Simulation summary

Compound, Case, Theory, Remark, Result
reaction Cu(CF3C(O)CC(CF3)O)(cod)* → Cu(cod)* + CF3C(O)CC(CF3)O* on Al/Cu-terminated η2-CuAl(001) (axes b < c < a), "cod: 1,5-cyclooctadiene", rev-vdW-DF2, -, "Cu-O separation at the saddle point for the dissociating bond 2.30 Å; rigid-slab imaginary frequency at the first-order saddle point, given as a positive number 17 cm⁻¹; net QTAIM charge on the adsorbate in the transition state -1.57 e; ZPE correction to Ea,fwd -0.01 eV"
reaction Cu(P(CH3)3)(acac)* → Cu(P(CH3)3)* + acac* on Al-terminated θ-CuAl2(001) precovered with 15.9 Al per nm², "1.83 nm² cell, acac: acetylacetonate", rev-vdW-DF2, the saddle has no imaginary mode on a rigid slab, "Cu-O separation at the saddle point for the dissociating bond 2.44 Å; net QTAIM charge on the adsorbate in the transition state -1.62 e; ZPE correction to Ea,fwd 0.01 eV"